First-principles data

RuCo3Si8 (space group Cmmm), -1.5% biaxial strain in the (001) plane | MACE-MPA-0 (machine-learned potential) | atomic volume 13.3 Å³/atom
zincblende gallium monophosphide (space group F-43m, cubic) | DFT (PBEsol) | ⟨ε_∞⟩ 10.60 | directionally averaged long-wavelength refractive index 3.256 | extraordinary minus ordinary refractive index 0.000; vs measured: electronic permittivity = 9.075 (single crystal), refractive index = 3.31 (visible)
WO3 (space group Pm-3m), +0.8% biaxial strain in the (110) plane | PET-OMat-S (machine-learned potential) | E(ε) − E(0) 2.546 meV atom⁻¹ | mean in-plane normal stress in the tension-positive convention 3.925 GPa
rutile germanium oxide | GW (G0W0 from PBE) | computed direct gap E_g,dir 3.055 eV; vs measured: band gap = 4.6 eV (rutile)
Zn4S3Se (space group P3m1), +1.5% biaxial strain in the (11-20) plane | DFT (PBEsol) | atomic volume 20.4 Å³/atom
titanium monosilicide (space group Cmmm, orthorhombic), ε_biax = -1.5% in the (001) plane | PET-OMAD-S (machine-learned potential) | atomic volume 13.8 Å³/atom
AuMn4Zn3 (space group P4/mmm, tetragonal) | LAK | average DOS within approximately ±0.2 eV of the Fermi level 0.402 states/eV per atom | spin polarisation near the Fermi level -30.66 % | maximum local spin moment 4.033 μB
Cd2MnSeTe2 (space group Imm2, orthorhombic), (001) plane strained biaxially by -3%, remaining dimensions unchanged | DFT (PBEsol) | maximum local spin moment 4.192 μB | E(ε) − E(0) 18.75 meV atom⁻¹ | mean in-plane normal stress in the tension-positive convention -3.451 GPa
ScPb2TaO6 (space group Amm2), +1% uniaxial strain along [001] | DFT (PBEsol) | minimum optical phonon frequency ω_min at the Γ point (imaginary modes negative) 46.40 1/cm
GeOs (space group P2_13, cubic), same cell size and shape as OsSi | GW (G0W0 from PBEsol) | computed E_g 0.57 eV
ordered Cd0.5Zn0.5S (space group Ima2, orthorhombic), ε_biax = -1.5% in the (100) plane | DFT (PBE) | effective mass of electrons 0.15 m_e
MoNbS4 (space group P-6m2, hexagonal) | DFT (PBE) | average DOS within approximately ±0.2 eV of the Fermi level 0.422 states/eV per atom
SSeTi (space group P3m1, trigonal) | PBE+D3(BJ) | enthalpy of formation -1.28 eV atom⁻¹
Al2In3N4Sb (space group Cm, monoclinic) | r2SCAN meta-GGA | atomic volume 16.2 Å³/atom
VNi3Te8, sheet, +0.75% biaxial strain in its plane | DFT-LDA | electron work function 4.68 eV
O8TaW2 (space group Cmmm, orthorhombic) | DFT (PBE) | atomic volume 11.9 Å³/atom
ordered In0.5Ga0.5P (space group P3m1, trigonal), ε_biax = -1.6% in the (0001) plane | HSE06@PBE | computed E_g 1.54 eV; vs measured: unstrained In0.5Ga0.5P (alloy, F-43m): band gap = 1.85 eV (direct)
CGe2Si2Sn (space group P3m1, trigonal), at a pressure of 5 GPa | RPBE | computed E_g 0.00 eV
C3Fe17Sc2 (space group R-3m, rhombohedral) | DFT (PBEsol) | crystallographic density D_x 7.323 g/cm³ | mean NN distance 2.015 Å | length of lattice vector a 8.294 Å | c lattice constant 12.28 Å | average nearest-neighbor distance at the 3-coordinate Sc site 2.395 Å
ordered Sn0.5Ge0.5S (space group P4/nmm, tetragonal) | r2SCAN meta-GGA | effective mass of electrons 0.31 m_e
rhombohedral barium titanium oxide (space group R3m, rhombohedral) | B3LYP | computed direct gap E_g,dir 4.819 eV; vs measured: BaTiO3 (tetragonal, P4mm): smallest direct gap = 3.05 eV (single crystal, 298 K, from k^2 extrapolation, optical absorption edge)
ordered Ba0.5Sr0.5ZrO3 (space group Pmm2, orthorhombic) | vdW-DF-cx (remark: doubtful) | directional harmonic mean hole mass ⟨1/m_h*⟩⁻¹ 1.216 m_e
Sn6TiW (space group C2/m, monoclinic) | DFT (PBE) | computed E_g 0.00 eV
CuRhAl (space group Pmmm) | DFT (PBE) | bulk modulus B_0 125 GPa